Within r2SCAN+rVV10, the reaction N2H4(g) → N2H3* + H* (dissociative adsorption; N2H3 goes to the In atom and H to the N atom) at two top atoms that face each other across a trough (bare In and bare N) on clean InN(10-10) (1.61 nm² cell) is found to have a d(N–In) at the TS (bond formed) of 2.29 angstrom, a d(H–N) at the TS (bond formed) of 1.37 angstrom, a transition-state interatomic distance of the N–H bond broken in the reaction of 1.27 angstrom and a νi(TS), lower bound of 1141 cm⁻¹.